Simulation summary

PbZrO3 (Pbam), Si on Pb's site, on the 4g site with 4 O neighbours at a mean 2.50 Å | hybrid DFT (HSE06) (remark: a charge may not be stable; a lower state may be missing; the carriers may be the host's own) | lowest stable charge: -2 e